Calculated properties

PBEsol predicts that Au4Ni2Li3 (C2/m) has an avg. NN distance at the Ni site (12 neighbors) of 2.657 Å.

r2SCAN predicts that Zr4NiPt3Ge4 (Pm) has an avg. NN distance at the Ni site (12 neighbors) of 2.832 Å.